First-principles data

Compound & Symmetry & System & Method & Remark & Result \\
\hline
α-quartz SiO$_{2}$ & - & As-for-Si substitution (AsSi), M$_{tot}$ = 1 μ_B at q = 0, M$_{tot}$ = 0 μ_B at q = -1 & HSE06 & one charge is never the lowest (negative U); such values missed their lab check & emission FWHM at 0 K for electron capture in charge state 0 0.72 eV; full width at half maximum of the emission band at 0 K for hole capture at charge -1 0.65 eV \\
monoclinic HfO2 & P21/c & As on Hf's site, net spin 1 μB at charge -2 and 0 μB at charge -3 & HISS & one charge is never the lowest (negative U); the same atoms are lower as another defect; the host also self-traps holes; such values missed their lab check & full width at half maximum of the emission band at 0 K for hole capture at charge -3 0.51 eV \\
wurtzite AlN & P63mc & interstitial C, net spin 0 μB at charge +4 and 1 μB at charge +3 & HSE06 & one charge is never the lowest (negative U); the same atoms are lower as another defect; an unsure charge correction; such values missed their lab check & emission FWHM at 0 K for electron capture in charge state +4 0.61 eV \\
Si-I & - & Ir in an interstitial position ($\mathrm{Ir_{i}}$), M$_{tot}$ = 1 μ_B at q = 0, M$_{tot}$ = 0 μ_B at q = -1 & DD-r2SCAN & such values missed their lab check & emission FWHM at 0 K for electron capture in charge state 0 0.10 eV; full width at half maximum of the emission band at 0 K for hole capture at charge -1 0.09 eV \\
4H-SiC & P63mc & Mn on Si's site, on the hexagonal site of Si, net spin 4 μB at charge -1 and 5 μB at charge -2 & DD-r2SCAN & such values missed their lab check & emission FWHM at 0 K for electron capture in charge state -1 0.41 eV; full width at half maximum of the emission band at 0 K for hole capture at charge -2 0.37 eV \\
HfZrO4 & Pc & Ga on Hf's site, net spin 2 μB at charge +1 and 1 μB at charge 0, in a metastable form at charge +1 & HISS & the same atoms are lower as another defect; such values missed their lab check & emission FWHM at 0 K for electron capture in charge state +1 0.55 eV \\
alpha-Al2O3 & R-3c & interstitial Au, net spin 1 μB at charge +2 and 0 μB at charge +1 & DD-r2SCAN & the same atoms are lower as another defect; it has rearranged away from the named sites; such values missed their lab check & emission FWHM at 0 K for electron capture in charge state +2 0.62 eV; full width at half maximum of the emission band at 0 K for hole capture at charge +1 0.55 eV \\
wurtzite GaN & P63mc & interstitial Pt, net spin 1 μB at charge +1 and 0 μB at charge 0 & HSE06 & such values missed their lab check & emission FWHM at 0 K for electron capture in charge state +1 0.40 eV; full width at half maximum of the emission band at 0 K for hole capture at charge 0 0.35 eV \\
beta-Si$_{3}$N$_{4}$ & - & Au-for-Si substitution (AuSi), M$_{tot}$ = 1 μ_B at q = -2, M$_{tot}$ = 0 μ_B at q = -3 & HSE06 & such values missed their lab check & emission FWHM at 0 K for electron capture in charge state -2 0.41 eV; full width at half maximum of the emission band at 0 K for hole capture at charge -3 0.44 eV \\
monoclinic InGaZnO$_{4}$ & P2/m & native O interstitial ($\mathrm{O_{i}}$), ordered cations, spin moment of 1 μB in the -1 charge state and 0 μB in the -2 charge state & HISS & one charge is never the lowest (negative U); such values missed their lab check & full width at half maximum of the emission band at 0 K for hole capture at charge -2 0.41 eV \\
diamond-cubic Ge & - & Cu substitutional (CuGe), M$_{tot}$ = 2 μ_B at q = -1, M$_{tot}$ = 1 μ_B at q = -2 & HSE06 & the spin is unsure; such values missed their lab check & emission FWHM at 0 K for electron capture in charge state -1 0.08 eV; full width at half maximum of the emission band at 0 K for hole capture at charge -2 0.04 eV \\
cubic Y$_{2}$O$_{3}$ & Ia$\bar{3}$ & O vacancy defect (VO), M$_{tot}$ = 0 μ_B at q = 0, M$_{tot}$ = 1 μ_B at q = -1 & r2SCAN & the host also self-traps holes; such values missed their lab check & full width at half maximum of the emission band at 0 K for hole capture at charge -1 0.46 eV \\
monoclinic ZrO2 & P21/c & Hg on Zr's site, net spin 1 μB at charge +1 and 0 μB at charge 0, in a metastable form at charge +1 & HISS & such values missed their lab check & emission FWHM at 0 K for electron capture in charge state +1 0.55 eV \\
C & Fd-3m & Sb on C's site, net spin 0 μB at charge +1 and 1 μB at charge 0 & HSE06 & such values missed their lab check & full width at half maximum of the emission band at 0 K for hole capture at charge 0 0.25 eV \\
A-type La$_{2}$O$_{3}$ & - & Zn-for-La substitution (ZnLa), M$_{tot}$ = 3 μ_B at q = +2, M$_{tot}$ = 2 μ_B at q = +1 & HISS & the same atoms are lower as another defect; the spin is unsure; such values missed their lab check & emission FWHM at 0 K for electron capture in charge state +2 0.48 eV \\